First-principles data

According to transition-state theory on HSE06-D3(BJ)//r2SCAN+rVV10, H2 adsorbed on β-Si3N4(0001) with 6.0 OH and 6.0 NH per nm², carrying the product of O-H* + MoO2(acac)2 → O-MoO2(acac)* + Hacac (at a gas pressure of 10 Pa, in a 1.50 nm² simulation cell) (remark: not checked against measurements; the slab has a lower form) has a lg θeq for molecular adsorption at 250 °C, with no reactions considered of -7.3. At the r2SCAN-D4//ωB97X-D3(BJ) level, F⁻ production by DEA to gas-phase TiF4(CO) with TiF3(CO) as the neutral fragment (remark: not checked against measurements) shows a thermochemical threshold at 0 K of 2.36 eV.